Task: estimate the r2SCAN result for Au1 Ni1 V6 [Pm-3, no. 200].
Answer: spectral reflectance R(λ) at 450 nm 58 %, spectral reflectance R(λ) at 550 nm 67 %, spectral reflectance R(λ) at 633 nm 67 % and spectral reflectance R(λ) at 650 nm 67 %

Task: estimate the r2SCAN+rVV10 result for Ba3OTe2 [Pnma].
Answer: calculated band gap 2.03 eV

Q: What does r2SCAN give for HfZr2Ni4Bi2Sb2 [I-42m]?
A: The Vzz(Hf) is -3.83 ×10²¹ V/m², the Hf quadrupolar asymmetry parameter ηQ is 0.00, the Hf quadrupolar coupling constant CQ (absolute value) is 312 MHz, the highest-frequency Hf NQR line is 66.9 MHz, the Vzz(Zr) is 0.69 ×10²¹ V/m² and the Zr quadrupolar asymmetry parameter ηQ is 0.00.

Q: What does r2SCAN+U shifted to the HSE06 gap give for Ca2 Co3 O8 [P-1, no. 2]?
A: The refractive index extrapolated to infinite wavelength is 2.45, the optical dielectric constant is 6.02, the index of refraction at 589 nm is 2.68, the Δn(λ → ∞) is 0.330, the birefringence Δn at 589 nm is 0.448 and the direct absorption onset at α = 1 μm⁻¹ is 2.74 eV.

Task: estimate the r2SCAN result for In1 Nb14 W1 [P4/mmm, no. 123].
Answer: volume per atom 18.1 Å³ per atom

Q: What does r2SCAN give for Al1 Ni1 Pd4 [Cmmm, no. 65]?
A: The partial DOS of Ni 3d states at EF per eV and Ni atom is 1.30, the partial DOS of Pd 4d states at EF per eV and Pd atom is 0.31 and the partial DOS of Al 3p states at EF per eV and Al atom is 0.13.

Task: estimate the HSE06 result for Tl2Hg3F8 [C2/m].
Answer: calculated min. direct gap 3.01 eV, calculated Eg (with SOC) 2.89 eV and calculated minimum direct band gap with spin-orbit coupling 2.99 eV

Task: estimate the r2SCAN result for Mg2 Pd3 Pt3 [Pmmm, no. 47].
Answer: E_form -0.54 eV/atom

Q: What does r2SCAN give for BaCa2MoO6 [R-3]?
A: The shortest Mo–O bond length is 1.93 Å, the shortest Ca–O bond length is 2.29 Å and the shortest Ba–O bond length is 2.70 Å.

Q: What does r2SCAN+rVV10 give for K2 S1 Sn1 Te2 [C2/m, no. 12]?
A: The average Bader volume per K atom is 24.1 Å3, the average Bader volume per Sn atom is 23.9 Å3, the average Bader volume per Te atom is 53.0 Å3 and the average Bader volume per S atom is 44.6 Å3.

Q: What does r2SCAN+U shifted to the HSE06 gap give for La1 O6 Sr1 Ti2 [Pc, no. 7]?
A: The refractive index extrapolated to infinite wavelength is 2.72, the optical dielectric constant is 7.41, the index of refraction at 589 nm is 1.17, the Δn(λ → ∞) is 0.291, the birefringence Δn at 589 nm is 0.922 and the direct absorption onset at α = 1 μm⁻¹ is 1.25 eV.

Q: What does r2SCAN+rVV10 give for Ba3 In2 Sb4 [C2/m, no. 12]?
A: The ε2 at 3 eV excluding the intraband (Drude) term is 13 and the ε2 at 5 eV excluding the intraband (Drude) term is 8.2.